At the HSE06 on r²SCAN geometries level, an O atom (bonded to 1 In, 1 Ga and 1 Zn at 1.83 to 2.17 Å) (the lower in coupling of 2 such) in InGaZnO4 in the amorphous state (quenched structure 4, no defects) (remark: such values missed their lab check; a learned potential made the glass) shows a quadrupole coupling C_Q of ¹⁷O of 3.50 MHz.